Calculated properties

At the harmonic transition-state theory on rev-vdW-DF2 level, the reaction RuCp(CO)* → Ru(CO)* + (Cp)* on Ru(10-11) (remark: this method missed its lab check on barriers; DFT didn't follow the whole path) shows a log10 of the forward rate constant in s⁻¹ (200 °C) of 2.0, a log10 of the forward rate constant in s⁻¹ (300 °C) of 3.9, a log10 of the forward rate constant in s⁻¹ (400 °C) of 5.2 and a log10 of the backward rate constant in s⁻¹ (300 °C, per site at unit coverages) of 1.7. At the harmonic transition-state theory on RPBE//rev-vdW-DF2 level, the surface reaction CCHCHCCCHC_ads → CHCHCCCHC_ads + C_ads over Ir(211) shows a log10 of the forward rate constant in s⁻¹ (200 °C) of -0.3, a log10 of the forward rate constant in s⁻¹ (300 °C) of 2.0, a log10 of the forward rate constant in s⁻¹ (400 °C) of 3.7 and a log10 of the backward rate constant in s⁻¹ (300 °C, per site at unit coverages) of -0.2. According to harmonic transition-state theory on rev-vdW-DF2, the reaction CHC* → C2* + H* on Ru/Si-terminated CsCl-type RuSi(110) (remark: this method missed its lab check on barriers; the surface itself rearranges) has a log10 of the forward rate constant in s⁻¹ (200 °C) of -2.7, a log10 of the forward rate constant in s⁻¹ (300 °C) of 0.1, a log10 of the forward rate constant in s⁻¹ (400 °C) of 2.0 and a log10 of the backward rate constant in s⁻¹ (300 °C, per site at unit coverages) of 6.5. At the harmonic transition-state theory on optB88-vdW//rev-vdW-DF2 level, the dissociation step *CHCHCHCHCHCH → *CHCHCHCH + *C2H2 on the (110) facet of Mo (remark: the same calculation in rev-vdW-DF2 missed its lab check on barriers) shows a log10 of the forward rate constant in s⁻¹ (200 °C) of 8.0, a log10 of the forward rate constant in s⁻¹ (300 °C) of 8.9, a log10 of the forward rate constant in s⁻¹ (400 °C) of 9.6 and a log10 of the backward rate constant in s⁻¹ (300 °C, per site at unit coverages) of -0.9. At the harmonic transition-state theory on RPBE//rev-vdW-DF2 level, splitting of chemisorbed HCN into adsorbed CH and a nitrogen adatom on Si-terminated NiSi2(111) (remark: only an estimate, as no saddle converged) shows a log10 of the forward rate constant in s⁻¹ (200 °C) of -10.5, a log10 of the forward rate constant in s⁻¹ (300 °C) of -6.4, a log10 of the forward rate constant in s⁻¹ (400 °C) of -3.5, a log10 of the backward rate constant in s⁻¹ (300 °C, per site at unit coverages) of 2.2 and a log10 of the reaction probability per collision from the gas (300 °C) of -20.7. At the harmonic transition-state theory on rev-vdW-DF2 level, the dissociation of adsorbed CHCO into adsorbed CHC and O on Pt(111) (remark: this method missed its lab check on barriers) shows a log10 of the forward rate constant in s⁻¹ (200 °C) of -16.9, a log10 of the forward rate constant in s⁻¹ (300 °C) of -11.7, a log10 of the forward rate constant in s⁻¹ (400 °C) of -8.1 and a log10 of the backward rate constant in s⁻¹ (300 °C, per site at unit coverages) of 1.9. At the harmonic transition-state theory on optB88-vdW//rev-vdW-DF2 level, the reaction NiF* → Ni* + F* on the Ni/Si-terminated NiSi(111) surface (remark: the same calculation in rev-vdW-DF2 missed its lab check on barriers; a bond is so stretched that an adsorbate may be little more than its pieces; no saddle was found on the path) shows a log10 of the forward rate constant in s⁻¹ (200 °C) of 13.0, a log10 of the forward rate constant in s⁻¹ (300 °C) of 13.1 and a log10 of the forward rate constant in s⁻¹ (400 °C) of 13.1. According to harmonic transition-state theory on r²SCAN+rVV10//rev-vdW-DF2, Ti(NH)Cl3(ads) → Ti(NH)Cl2(ads) + Cl(ads) on TiN(100) with mixed N/Ti termination (remark: the same calculation in rev-vdW-DF2 missed its lab check on barriers) has a log10 of the forward rate constant in s⁻¹ (200 °C) of 3.3, a log10 of the forward rate constant in s⁻¹ (300 °C) of 5.0, a log10 of the forward rate constant in s⁻¹ (400 °C) of 6.2 and a log10 of the backward rate constant in s⁻¹ (300 °C, per site at unit coverages) of 9.4.